CdMg2Se4Zn (space group Pm, #6) by PET-MAD-S 1.6 (machine-learned potential) → minimum optical phonon frequency ω_min at the Γ point (imaginary modes negative) 46.05 cm^-1
AgCNO (space group R3m, #160), fixed NaNCO cell by PBEsol → minimum optical phonon frequency ω_min at the Γ point (imaginary modes negative) 56.11 cm^-1, ⟨ε∞⟩ 3.616, n∞ (orientational average) 1.902
CdHg2Te4Zn (space group P-42m, #111), +1% strain applied along the [001] axis by LDA → minimum optical phonon frequency ω_min at the Γ point (imaginary modes negative) 20.59 cm^-1
K5LiSe3 (space group P-62m, #189) by SevenNet-l3i5 (machine-learned potential) → minimum optical phonon frequency ω_min at the Γ point (imaginary modes negative) 27.34 cm^-1
In2GaAlSe6 (space group P-6m2) by PBEsol → minimum optical phonon frequency ω_min at the Γ point (imaginary modes negative) -118.0 cm^-1
GaInO6Y2 (space group P-6m2, #187), fixed Sc2InGaO6 cell by SevenNet-0 (machine-learned potential) → minimum optical phonon frequency ω_min at the Γ point (imaginary modes negative) -30.22 cm^-1
antifluorite Na2Se by PBE → minimum optical phonon frequency ω_min at the Γ point (imaginary modes negative) 154.6 cm^-1, ⟨ε∞⟩ 3.906
B2 AlCo (space group Pm-3m, #221), ε_biax = -2% in the (001) plane by PET-OMat-S (machine-learned potential) → minimum optical phonon frequency ω_min at the Γ point (imaginary modes negative) 334.3 cm^-1
TiTaW2Mo4 (space group P4/mmm) by PET-OMAD-S (machine-learned potential) → minimum optical phonon frequency ω_min at the Γ point (imaginary modes negative) 115.8 cm^-1
CN4Si2 (space group P2_1/m, #11), +2% strain applied along the [010] axis by PBEsol (remark: doubtful) → minimum optical phonon frequency ω_min at the Γ point (imaginary modes negative) -255.4 cm^-1
Hf2NbO8Ti (space group Cmm2, #35) by SevenNet-l3i5 (machine-learned potential) → minimum optical phonon frequency ω_min at the Γ point (imaginary modes negative) 80.07 cm^-1
ZnS (space group P3m1) by r2SCAN → minimum optical phonon frequency ω_min at the Γ point (imaginary modes negative) 33.86 cm^-1, ⟨ε∞⟩ 5.423, n∞ (orientational average) 2.329, birefringence Δn (ne − no) 0.007; vs experiment: ZnS (wurtzite, P63mc): size of the birefringence = 0.02; ZnS (zincblende, F-43m): electronic permittivity = 5, refractive index = 2.37 (average index)
ordered GeS0.5Te0.5 (space group Pm, #6), sheared by +4.5% between the [001] and [010] axes by CHGNet 0.3.0 (machine-learned potential) → minimum optical phonon frequency ω_min at the Γ point (imaginary modes negative) 36.17 cm^-1
AuLiS (space group Fddd, #70) by MACE-MPA-0 (machine-learned potential) → minimum optical phonon frequency ω_min at the Γ point (imaginary modes negative) 22.57 cm^-1
TiGeO4 (space group F-43m), at 1.5 GPa by rigid-ion Morse (force field) → minimum optical phonon frequency ω_min at the Γ point (imaginary modes negative) 54.49 cm^-1
Cl6KLiPb2 (space group P4/mmm, #123) by PET-MAD-S 1.6 (machine-learned potential) → minimum optical phonon frequency ω_min at the Γ point (imaginary modes negative) -166.1 cm^-1